Within r2SCAN+rVV10, Cmcm FeAl6(111) on Ibam Ba2ZnSb2(010) is found to have a shortest distance across of 2.81 Å and an interface dipole of 1.91 eV.